formula & symmetry & case & functional & result \\
\hline
Cs2PaUO6 & Fm-3m & - & hybrid DFT (HSE06) & calculated lowest direct bandgap 3.83 eV \\
SrBeGe & P6_3/mmc & - & DFT-PBEsol & modulus of elasticity in shear 47 GPa; Young's modulus E 110 GPa \\
Pb5Cu2Se6 & Cm & - & hybrid DFT (HSE06) & calculated E_gap 1.0 eV \\
BiSiBO5 & P31 & - & DFT (r2SCAN) & crystallographic density Dx 6.12 g/cc; E_hull (compound itself excluded from the hull) 38 meV/atom; atomisation energy per atom 5.77 eV per atom \\
Ir2Be3 & I4/mmm & (001) surface & DFT-PBEsol & γ_surf 1.6 J/m^2 \\
Si3(BO3)4 & F-43c & - & r²SCAN+rVV10 & pressure coefficient of the mean refractive index 10.60 10⁻³ per GPa; max. stress optical coefficient (SOC) 6.40 per TPa; max. AOFM for longitudinal acoustic waves 2.06 10⁻¹⁵ s³/kg; largest Brillouin scattering figure of merit n⁷p²/ρv 81.2 10⁻⁹ m² s/kg \\
NaTaO3 & R3c & - & r²SCAN, of the electrons alone, at long wavelengths & linear birefringence 0.005; refractive index n 2.146 \\
TaNbNi6 & P4/mmm & (112) surface, no spin & DFT (r2SCAN) & workfunction 4.9 eV \\